With HSE06, we obtain for the Au8CuIn2 (001) surface (Immm) (film thickness 11.8 Å) a computed band gap of 0.00 eV.

Calculations on Zr2Ge (I4/mmm) with HSE06 yield a mean density of states in a window of roughly ±0.2 eV centred on EF of 0.499 states/eV per atom.

With r²SCAN, we obtain for the PdPb2 (100) surface (I4/mcm) (film thickness 13.8 Å) an E_surf of 0.54 J m⁻².

Calculations on the BaRh2In (10-10) surface (P63/mmc) (film thickness 12.0 Å) with optB88-vdW yield a workfunction of 2.68 eV.